heavily Sn-doped GaN (P6₃mc) at a doping level of 6.1×10²⁰ cm⁻³ (1.39% of N replaced), periodic array of neutral dopants, at the undoped r2SCAN lattice, no spin-orbit coupling | r2SCAN (remark: not checked against measurements) | calculated mean energy of the majority-spin Sn p level in the gap relative to the VBM: 1.19 eV | calculated lower band edge of the majority-spin Sn p defect band within the gap, above EV: 1.10 eV | calculated top of the majority-spin Sn p level in the gap above the valence band edge: 1.25 eV | occupancy of the majority-spin Sn p level in the band gap: 100 % | fraction on the tin atom of the majority-spin Sn p level in the gap: 33 %